Hg2AgBSe4 (I-4, No. 82) | PET-OMat-S+D3(BJ) (machine-learned potential) | cell volume per atom 23.9 Å3/atom
SnCs2Br4I2(100) surface (I4/mmm, No. 139), 15.9 Å film | r2SCAN meta-GGA | valence band maximum below the vacuum level 6.57 eV